Phosphorus replacing carbon (next to 6 Zr) in ordered Hf0.5Zr1.5C (space group P-3m1, trigonal) (1 in 12) was studied in SG4 (remark: doubtful: it includes the strain energy of another functional's geometry), where its ΔE_sub equals -0.34 eV.
Within SCAN, ordered Hf1.5Ti0.5NiSi2 (space group Amm2, orthorhombic) is found to have a D(E) averaged from about 0.4 eV below to about 0.4 eV above EF of 0.412 states/eV per atom.
The (100) surface of SrTcO3 (space group C2/m) (12.2 Å film) was studied in LDA, where its calculated band gap equals 0.37 eV.
Cadmium replacing mercury in orthorhombic HgO (1 in 16) was studied in r²SCAN+D3(BJ), where its a-axis length equals 6.663 Å, its b-axis lattice constant equals 5.477 Å, its lattice parameter c equals 3.516 Å, its average distance from the dopant site to its 2 nearest neighbors equals 2.118 Å and its atomic volume change ΔΩ/Ω0 equals -1.403 %.